DFT results

Calculations on SrAu<sub>2</sub>GeS<sub>4</sub> (space group No. 23) with r2SCAN and r2SCAN+rVV10 yield a n<sub>a</sub> of 2.670, a refractive index for light polarized along the b axis of 2.367 and a refractive index for light polarized along the c axis of 2.492.